| Formula | Case | Method | Remark | Result |
|---|---|---|---|---|
| the reaction Ti(N(CH3)2)2Cp(NH)* → Ti(N(CH3)2)2(Cp)* + NH* on N/Ti-terminated TiN(100) | - | RPBE//rev-vdW-DF2 | this method puts whole depositions too far uphill | energy change of the surface reaction, each species adsorbed on its own 0.57 eV |
| MoN(CO)2* → Mo(CO)2* + N* on Mo(110) | - | r2SCAN+rVV10//rev-vdW-DF2 | this method puts whole depositions too far uphill | energy change of the surface reaction, each species adsorbed on its own 0.16 eV |
| amorphous HfO2 with 6.7×10¹⁴ OH/cm² | reaction SiMe2(NMe2)2 → SiMe2(NMe2)* + NMe2* (SiMe2(NMe2)2 = bis(dimethylamino)dimethylsilane), 1.19 nm² supercell | rev-vdW-DF2//r2SCAN+rVV10 | not checked against measurements; one patch of a glass that a learned potential made; other bonds change too | reaction energy before product desorption, relative to the separated reactants, with the surface annealed -0.45 eV |
| SiHCH3* → CH3* + SiH* on Si-terminated Mo3Si(110) | - | optB88-vdW//rev-vdW-DF2 | not checked against measurements | energy change of the surface reaction, each species adsorbed on its own 0.34 eV |
| the reaction Ru(tmm)(CO)3* + O* → Ru(tmm)(CO)2* + CO2* on Ru(10-15) | tmm: trimethylenemethane | r2SCAN+rVV10//rev-vdW-DF2 | this method puts whole depositions too far uphill | energy change of the surface reaction, each species adsorbed on its own -0.14 eV |
| CH2NH2* → CHNH2* + H* on Ir(111) | - | r2SCAN+rVV10//rev-vdW-DF2 | not checked against measurements | energy change of the surface reaction, each species adsorbed on its own -0.21 eV |
| Cu2O(100) with 5.6 bridging OH per 100 Å² (model for the native oxide on copper) | reaction Ru(C6H6)(chd) → Ru(C6H6)* + chd (Ru(C6H6)(chd) = (benzene)(1,3-cyclohexadiene)ruthenium), 1.43 nm² supercell | r2SCAN+rVV10 | not checked against measurements | overall reaction energy, separated reactants to separated products 1.57 eV |
| the reaction SiCl2F* → SiCl2* + F* on Si-terminated PtSi(011) (axes b < a < c) | - | optB88-vdW//rev-vdW-DF2 | not checked against measurements | energy change of the surface reaction, each species adsorbed on its own -0.21 eV |
| reaction acac* → CH3C(O)CHC(CH2)O* + H* on Si-terminated NiSi2(111) | acac: acetylacetonate | RPBE//rev-vdW-DF2 | not checked against measurements | energy change of the surface reaction, each species adsorbed on its own 0.10 eV |
| elementary step SiH4* → SiH3* + H* on Si-covered Rh(111) with 9.9 preadsorbed Si atoms per nm² | surface cell area 1.01 nm² | rev-vdW-DF2 | not checked against measurements | energy change of the surface reaction, each species adsorbed on its own -1.03 eV |
| amorphous Al2O3 with 7.2×10¹⁴ OH/cm² | reaction O-H* + MoCp2H2 → O-MoH2(C5H5)* + CpH (MoCp2H2 = bis(cyclopentadienyl)dihydridomolybdenum) at a full inhibitor layer of acetic acid (bound by AcOH + OH* → C2H3O2* + H2O; 5.4 per nm²), less one molecule per cell,, 1.11 nm² supercell | rev-vdW-DF2//r2SCAN+rVV10 | not checked against measurements; one patch of a glass that a learned potential made; the reference layer relaxed to a lower form; the slab has a lower form | E(adsorbed products) − E(separated reactants) 2.37 eV |
| chlorine transfer from adsorbed SiClN(CH3)2 to the Si-terminated (10-11) surface of hexagonal MoSi2 to form adsorbed SiN(CH3)2 | - | RPBE//rev-vdW-DF2 | not checked against measurements | energy change of the surface reaction, each species adsorbed on its own -0.41 eV |
| amorphous TiO2 with 4.1 OH per nm² | reaction O-H* + Ru(tmm)(CO)3 → O-Ru(CO)3(tmm·H)* (Ru(tmm)(CO)3 = tricarbonyl(trimethylenemethane)ruthenium) at a full inhibitor layer of acetylacetone (enol) (bound by Hacac + OH* → C5H7O2* + H2O; 2.0 per nm²), 1.46 nm² cell | HSE06-D3(BJ)//r2SCAN+rVV10 | not checked against measurements; one patch of a glass that a learned potential made | E(adsorbed products) − E(separated reactants) -0.30 eV |
| SiFI_ads → SiF_ads + I_ads on silicon-terminated TiSi2(111) with the C54 structure | - | r2SCAN+rVV10//rev-vdW-DF2 | not checked against measurements | energy change of the surface reaction, each species adsorbed on its own 0.00 eV |
| hydroxylated monoclinic ZrO2(001) surface with a bridging OH density of 7.5 nm⁻² | reaction O-H* + O-Hf(NMe2)3* → (O)2Hf(NMe2)2* + HNMe2 (later ligand exchange; following O-H* + Hf(NMe2)4 → O-Hf(NMe2)3* + HNMe2; the grafted Hf is bonded to two O and one OH of the surface), 1.07 nm² surface cell | RPBE//r2SCAN+rVV10 | not checked against measurements | reaction energy to the separated products at the best site found -0.66 eV |
| α-cristobalite SiO2(101) surface with 4.9 single silanol groups/nm² | reaction O-SiH2I* + H → O-SiH2* + HI (ligand's removal by a hydrogen atom; following O-H* + SiH2I2 → O-SiH2I* + HI; the grafted Si is bonded to one O of the surface), 1.63 nm² supercell | HSE06-D3(BJ)//r2SCAN+rVV10 with a ωB97M-V cluster correction | not checked against measurements | overall reaction energy ΔE (isolated reactants → isolated products) 0.48 eV |
| NiAl(110) with 1.1 F per nm² on its terrace | etch step *Ni + *F → NiF(g) (the Ni is an adatom, and takes F from the terrace), 0.92 nm² cell | r2SCAN+rVV10 | not checked against measurements; another form of the site takes a further ligand with no barrier | E_rxn to the adsorbed product state -0.06 eV; reaction energy to the adsorbed product in its lowest form found -0.23 eV |
| reaction CH4* → CH3* + H* on Al-terminated RuAl(100) precovered with 5.6 CH3 per nm² | surface cell area 1.07 nm² | r2SCAN+rVV10//rev-vdW-DF2 | not checked against measurements; the layer rearranges into a higher form than its reference, and a lower one may exist | energy change of the surface reaction, each species adsorbed on its own 0.37 eV |
| the reaction CHNH2* → NH2* + CH* on Si-terminated TaSi2(10-12) | - | RPBE//rev-vdW-DF2 | not checked against measurements; the surface itself rearranges | energy change of the surface reaction, each species adsorbed on its own -1.33 eV |
| amorphous Zr2Al2O7 | reaction Al-O + H2O → Al-OH + H-O of one molecule with one Al-O bond, at one 1.79 Å bond picked for a low product, with the attacked Al bonded to 4 O, and the leaving O to 2 Al and 1 Zr at angles of 112° and 135° to the bond | rev-vdW-DF2 on r2SCAN+rVV10 geometries | the same calculation in r2SCAN+rVV10 missed its lab check on reaction energies; a learned potential made the glass; other bonds change too; the search is unsure in glasses with a metal; the molecule falls apart with no barrier; the attacked bond doesn't fully break | reaction energy relative to the gas-phase molecule and the pristine glass (negative = exothermic) -0.53 eV |
| decomposition step of surface-bound cyclic CH2CH2CH2CH2CHCH to cyclic CH2CH2CH2CHCHCH plus adsorbed H on W(110) | - | optB88-vdW//rev-vdW-DF2 | not checked against measurements | energy change of the surface reaction, each species adsorbed on its own -0.42 eV |
| Al(111) whose terrace holds 3.6 Cl atoms per nm² | etch step *AlCl + *Cl → AlCl2(g) (the Al is an adatom, and takes Cl from the terrace), 1.10 nm² surface cell | RPBE//r2SCAN+rVV10 | not checked against measurements; another form of the site takes a further ligand with no barrier; other bonds change too | E_rxn to the adsorbed product state -0.57 eV |
| amorphous Si3N4 with 4.3 NH2 and 4.3 NH per nm² | reaction N-H* + SiMe2(C2H4CF3)(NMe2) → N-SiMe2(C2H4CF3)* + HNMe2 (SiMe2(C2H4CF3)(NMe2) = (dimethylamino)dimethyl(3,3,3-trifluoropropyl)silane), 1.16 nm² cell | rev-vdW-DF2//r2SCAN+rVV10 | not checked against measurements; its edge-sharing tetrahedra may be unusually reactive; one patch of a glass that a learned potential made; the slab has a lower form | E(adsorbed products) − E(separated reactants) -0.85 eV; overall reaction energy, separated reactants to separated products -0.49 eV; desorption energy E_des of the gas-phase product 0.36 eV |
| surface reaction COOH(a) → CO(a) + OH(a) on NiSi(010) terminated by both Ni and Si atoms (cell with b < a < c) | - | optB88-vdW//rev-vdW-DF2 | not checked against measurements | energy change of the surface reaction, each species adsorbed on its own -0.73 eV |